First-principles data

RaTiS3 (P6_3/mmc) by r2SCAN with spin-orbit coupling → signed inversion gap at the r2SCAN level (positive if normal, negative if inverted) 0.08 eV
MgAgAs-type YAuPb by r2SCAN with spin-orbit coupling → signed inversion gap at the r2SCAN level (positive if normal, negative if inverted) -0.43 eV
Li2Se2 (P6_3/mmc) by r2SCAN with spin-orbit coupling → signed inversion gap at the r2SCAN level (positive if normal, negative if inverted) 0.40 eV
GeSiSe2 (P21/m) by r2SCAN with spin-orbit coupling → signed inversion gap at the r2SCAN level (positive if normal, negative if inverted) -0.16 eV